We ran r2SCAN+D3(BJ)-ATM on substitutional nitrogen on the oxygen site (next to 1 H and 1 P) in ferroelectric RbH<sub>2</sub>PO<sub>4</sub> (Fdd2, No. 43) (sublattice concentration 1/16) (remark: doubtful: the cell isn't fully relaxed) and found that its total spin magnetic moment of the cell is 1 Bohr magnetons and its largest on-site spin moment is 0.294 Bohr magnetons. When the (110) TiPdZn<sub>2</sub> surface (F-43m, No. 216) (4.3-Å-thick slab) is calculated with optB88-vdW, the work function is 4.6 eV. We ran LDA+SOC on CaAg<sub>2</sub>S<sub>2</sub> (P-3m1, No. 164) and found that its calculated band gap is 0.7 eV. We ran rMS-RPBEl on MgY<sub>3</sub>Pd<sub>2</sub>CuAl<sub>2</sub> (Amm2, No. 38) and found that its DOS within ~0.4 eV of E<sub>F</sub> is 0.620 states/eV per atom. We ran DFT (PBEsol) on the (010) K<sub>2</sub>BaCd<sub>2</sub>Te<sub>4</sub> surface (C2/m, No. 12) (4.6-Å-thick slab) and found that its IP is 4.6 eV. When the (010) Ti<sub>3</sub>Ir<sub>2</sub>CuGaAl<sub>2</sub> surface (Amm2, No. 38) (6.2-Å-thick slab) is calculated with r2SCAN meta-GGA, the DOS within ~0.2 eV of E<sub>F</sub> is 0.721 states/eV per atom. We ran HISS on the (001) surface of Pt5Ni7 (C2/m) (16.4 Å film) (remark: doubtful: the cells may be in different spin or electronic states, so their differences needn't come from the stated change) and found that its magnetic moment per atom is 0.7 μB/atom. We ran TM on substitutional germanium on the aluminum site (site 4 of 4) in In<sub>3</sub>Al<sub>4</sub>As<sub>4</sub>Sb<sub>3</sub> (Cm, No. 8) (sublattice concentration 1/12) and found that its calculated ε(lowest unoccupied) − ε(highest occupied) is 0.000 eV. We ran DFT-LDA on B substituting for Al (site 2 of 5) in Ga3Al5P5Sb3 (Pmm2) (1 in 10) and found that its calculated largest energy gap near the Fermi level is 0.371 eV and its calculated ε(lowest unoccupied) − ε(highest occupied) is 0.371 eV. We ran r2SCAN meta-GGA on substitutional gallium on the aluminum site (site 2 of 3) in InAl<sub>3</sub>B<sub>2</sub>As<sub>6</sub> (P1, No. 1) (sublattice concentration 1/6) and found that its ΔE<sub>sub</sub> is 0.3 eV. When a neutral tellurium vacancy in La<sub>4</sub>As<sub>2</sub>TeS (Imma, No. 74) (calculated in a cell of 32 atoms) is calculated with r2SCAN meta-GGA, the average outward breathing displacement of the defect's nearest neighbours is -0.044 Å and the largest displacement magnitude among host-lattice atoms is 0.059 Å. When the (110) Nb<sub>8</sub>Rh surface (I4/mmm, No. 139) (13.7-Å-thick slab) is calculated with HSE06 hybrid DFT, the DOS within ~0.2 eV of E<sub>F</sub> is 0.697 states/eV per atom.